Calculations on ordered YTa0.5Nb0.5O4 (P2) with mBJ yield a mean electron mass of 3.44 electron masses.

With HSE06, we obtain for ordered MgP0.5Sb1.5 (Cmc21) a mean electron mass of 0.42 electron masses.

Calculations on Sr2SnO4 (P42/ncm) with r2SCAN yield a mean electron mass of 0.39 electron masses.

Calculations on IrTaO4 (P2/c) with PBEsol yield a mean electron mass of 0.64 electron masses.

With r2SCAN, we obtain for a two-dimensional crystal of ordered GeSe0.5Te0.5 a mean electron mass of 0.10 electron masses.

Calculations on RbGeCl3 (Amm2) with PBEsol yield a mean electron mass of 0.15 electron masses.

Calculations on Si4AsN3O2 (Cc) (P1 ordering, 31% unlike pairs) with SCAN yield a mean electron mass of 2.11 electron masses.

Calculations on n = 2 Ruddlesden–Popper Sr3Ti2O7 with r2SCAN-L yield a mean electron mass of 0.64 electron masses.

With HSE06, we obtain for W2N3Cl3 (Pm) (remark: doubtful) a mean electron mass of 1.31 electron masses.

Calculations on FeN3O3Br (P63mc) (at p = 1 GPa) with MGGAC (remark: doubtful) yield a mean electron mass of 6.03 electron masses.

Calculations on ordered Mg1.5Zn0.5PbS2Se (P1) (with the lattice vectors of Mg3ZnCd2S4Se2) with PBEsol+U yield a mean electron mass of 0.79 electron masses.

With PBEsol, we obtain for Al6Si5 (R-3c) a mean electron mass of 0.25 electron masses.